{"compound": "ReNCl", "space_group": "P4/nmm", "method": "PBEsol+U", "net magnetization [μB per atom]": 0.13}
{"compound": "In4SbAs3Ge4S4", "space_group": "R3m", "system": "in the In4SbAs3Sn4S4 lattice", "method": "DFT (PBEsol)", "near-Fermi-level density of states (DOS, window half-width ≈ 0.4 eV) [states/eV per atom]": 0.102}
{"compound": "MnFeSn", "space_group": "Pnma", "method": "DFT (PBEsol)", "longitudinal wave velocity of the polycrystalline aggregate [km/s]": 4.780, "transverse sound velocity v_t of the polycrystalline aggregate [km/s]": 2.376, "Debye temperature (elastic) [K]": 325.6}
{"compound": "magnesium lanthanum iron oxide MgLa2FeO6", "space_group": "C2/m", "system": "pressurized to 6 GPa", "method": "r2SCAN meta-GGA", "remark": "doubtful", "net magnetization [μB per atom]": 0.20}
{"compound": "Cs2AgAuCl6", "space_group": "I4/mmm", "system": "+2.4% uniaxial strain along [001]", "method": "DFT (PBEsol)", "effective mass of electrons [m0]": 0.30}
{"compound": "ZrGeSiN4", "space_group": "Imma", "system": "+0.5% biaxial strain in the (001) plane", "method": "r2SCAN meta-GGA", "computed band gap [eV]": 0.81}
{"compound": "Nb-Ir-Pd compound Nb5Ir4Pd", "space_group": "P4/mmm", "method": "optPBE-vdW", "V/N [A^3/atom]": 16.3}
{"compound": "Ga2Al4N3P3", "space_group": "Cm", "system": "+1% biaxial strain in the (100) plane", "method": "mTASK", "computed smallest valence-to-conduction band gap at the same k-point [eV]": 1.440}
{"compound": "Mn3CoGa4", "space_group": "P4/mmm", "method": "PBEsol+DMFT", "maximum long-time d-shell magnetic moment in the paramagnetic phase [Bohr magnetons]": 3.016, "maximum equal-time d-shell moment [Bohr magnetons]": 3.297}
{"compound": "KAs4N3O6", "space_group": "P6/mmm", "method": "SOGGA", "absorption edge at α = 10 μm⁻¹ [eV]": 3.849, "reflectance R at λ = 589 nm [%]": 13.14, "refractive index at a wavelength of 589 nm": 2.137, "extinction coefficient at 589 nm": 0.000, "refractive index at a wavelength of 193 nm": 2.066, "extinction coefficient at 193 nm": 1.382}
{"compound": "Y-Cu-Sn compound YCu2Sn2", "space_group": "P4/nmm", "method": "r2SCAN meta-GGA", "V/N [A^3/atom]": 20.2}
{"compound": "platinum nickel fluoride PtNiF2", "space_group": "R-3m", "system": "under biaxial strain of +3.6% in the (0001) plane", "method": "r2SCAN+rVV10", "near-Fermi-level density of states (DOS, window half-width ≈ 0.2 eV) [states/eV per atom]": 0.713, "mean magnitude of the group velocity on the Fermi surface [10⁵ m/s]": 2.746, "spin polarization ratio near the Fermi energy [%]": 2.82, "highest spin moment of any atom [Bohr magnetons]": 1.713, "strain energy per atom [meV atom⁻¹]": 23.46, "average of the two in-plane principal stresses (tension taken as positive) [GPa]": 7.178}
{"compound": "Pd2Mo2GeSi", "space_group": "Pmc2_1", "method": "vdW-DF3-opt1", "V/N [A^3/atom]": 14.6}
{"compound": "NaBrF2", "space_group": "R-3m", "system": "pressurized to 5 GPa", "method": "HSE06 hybrid DFT", "lattice constant a [angstrom]": 3.563, "cell parameter along the c axis [angstrom]": 17.62, "density [g/cm^3]": 3.622, "average nearest-neighbour interatomic distance [angstrom]": 2.037, "minimum distance from F to its nearest neighbors [angstrom]": 1.957, "maximum first-shell bond length around fluorine [angstrom]": 1.957}
{"compound": "beta-GaAgO2", "method": "DFT (PBEsol)", "reflectance R at λ = 589 nm [%]": 15.64, "refractive index at a wavelength of 589 nm": 2.224, "extinction coefficient at 589 nm": 0.388, "refractive index at a wavelength of 193 nm": 1.909, "extinction coefficient at 193 nm": 0.732}
{"compound": "scandium nickel oxide ScNi7O12", "space_group": "Im-3", "method": "DFT (PBEsol)", "remark": "doubtful", "formation energy per atom [eV atom⁻¹]": -1.16}
{"compound": "CrCo2CuN", "space_group": "P4/mmm", "method": "SevenNet-l3i5 (machine-learned potential)", "elastic tensor component C44 [GPa]": 49.53, "ν_VRH": 0.349, "longitudinal wave velocity of the polycrystalline aggregate [km/s]": 6.513, "transverse sound velocity v_t of the polycrystalline aggregate [km/s]": 3.136, "Debye temperature (elastic) [K]": 480.0}
{"compound": "LaRuIrAsP", "space_group": "C222", "method": "MS-PBEl", "near-Fermi-level density of states (DOS, window half-width ≈ 0.2 eV) [states/eV per atom]": 0.412}
{"compound": "tin sulfide SnS2", "system": "two-dimensional crystal, -2.4% in-plane biaxial strain", "method": "HSE06@PBE", "ionization energy [eV]": 7.16}
{"compound": "Pb3Mg2Se5", "space_group": "R-3m", "system": "-1% biaxial strain in the (11-20) plane", "method": "HSE06 hybrid DFT", "(11-20) out-of-plane strain [%]": 0.897}
{"compound": "calcium ruthenium niobium oxide Ca2RuNbO6", "space_group": "C2/m", "method": "r2SCAN meta-GGA", "net magnetization [μB per atom]": 0.10}
{"compound": "half-Heusler PbPdZr", "method": "DFT-LDA", "remark": "doubtful: the cell isn't fully relaxed; without LO-TO splitting", "top zone-centre optical mode [1/cm]": 195}
{"compound": "Al4P3Bi", "space_group": "I-42m", "method": "r2SCAN meta-GGA", "K_0 [GPa]": 76}
{"compound": "Ba-Pd compound Ba2Pd3", "space_group": "R-3m", "method": "r2SCAN meta-GGA", "computed band gap [eV]": 0.00}